We ran HSE06 on Fe_Al in rhombohedral lanthanum aluminate (space group No. 167) (lowest-energy configuration for each charge state) (remark: rough, as the host's stress is far from linear; the supercell may bias an open shell's anisotropy; it may have changed its form; not checked against measurements) and found that its ΔE_form (-2% biaxial strain, (001) plane, q = 0) is 260 meV. We ran HSE06 on B on Al's site next to Ca on Al's site in wurtzite AlN (space group P63mc) (in its lowest form at each charge) (remark: it may have changed its form; not checked against measurements) and found that its change in defect formation energy at -2% biaxial strain in the (001) plane for charge state -1, with the Fermi level at the VBM is 451 meV.